First-principles data

* tetragonal FeTe (P4/nmm), sheet, 2 layers: rev-vdW-DF2 magnetic moment 1.0 μB per atom
* trigonal Si₃Ge₂Sn (P3m1), Si(Sn)×, 24-atom supercell, elemental reference states: LDA (remark: doubtful: it includes the strain energy of another functional's geometry) formation energy -0.3 eV